Simulation summary

Formula  Symmetry  System  Method  Remark  Result
Mn5Te4  I4/m  -  MACE-MPA-0 (machine-learned potential)  -  heat of formation -0.1 eV per atom
Sr2CaZr3O9  Pm  -  DFT-r2SCAN  -  average of the 6 shortest interatomic distances from the Zr site 2.102 Å
PtAuAg2  R-3m  -  DFT-r2SCAN  -  heat of formation -0.1 eV per atom
rock-salt gallium telluride  -  uniaxial strain ∥ [110]: +0.5%  DFT-HSE06  -  density of electronic states g(E) within roughly 0.2 eV on either side of the Fermi level 0.388 states/eV per atom; average vF 11.62 10⁵ m/s
platinum pernitride (PtN2)  Pa-3  -1.6% equibiaxial strain in (001)  r2SCAN+D3(BJ)+SOC  doubtful  electron effective mass m* 0.51 m_0
Sc2InGa2N5  R3m  -  DFT-r2SCAN  -  theoretical minimum direct energy gap 1.734 eV
Ag2Pd2SbAs  P4mm  -  DFT-HSE06  -  theoretical bandgap 0.0 eV
C6H12  P2_1/c  at p = 1 GPa  rVV10  doubtful  reciprocal of the direction-averaged inverse hole effective mass 1.998 m_0
CsKBi3  Fmmm  -  PET-MAD-S 1.6 (machine-learned potential)  doubtful: it relaxed to a cell whose proportions differ from the given one's by over 8%  lowest optical phonon frequency at Γ (imaginary shown as negative) 23.73 cm⁻¹
FePt2Cd  P4/mmm  -  DFT-PBEsol  -  volumetric magnetocrystalline anisotropy Kmc (positive for easy axis, negative for easy plane) -4.448 MJ/m³; orbital moment of the most magnetic element 0.063 μB; Hill-averaged Poisson ratio 0.334; polycrystalline longitudinal sound velocity 4.331 km s⁻¹; S-wave velocity of the polycrystalline material 2.164 km s⁻¹; Debye temperature derived from elastic moduli 292.6 K
Cd3Be5Se4Te4  R3m  -  PET-OMat-S (machine-learned potential)  -  stiffness matrix element C44 22.57 GPa; Hill-averaged Poisson ratio 0.288; polycrystalline longitudinal sound velocity 3.966 km s⁻¹; S-wave velocity of the polycrystalline material 2.165 km s⁻¹; Debye temperature derived from elastic moduli 247.4 K
Mg3ZnSe3Te  Pmm2  -  MN12-SX  -  theoretical bandgap 2.5 eV